First-principles data

DFT-PBE gives V7S8 (#164) a shear modulus of 83.7 GPa and a Young's modulus of 190 GPa.
r2SCAN+rVV10 gives In2Po2Se (#9) a shear modulus of 11.4 GPa and a Young's modulus of 29.5 GPa.
DFT-r2SCAN gives ZrSiSe (P4/nmm) a shear modulus of 57 GPa and a Young's modulus of 135 GPa.
DFT-r2SCAN predicts that GaNiY (#62) has a shear modulus of 30 GPa and a Young's modulus of 83 GPa.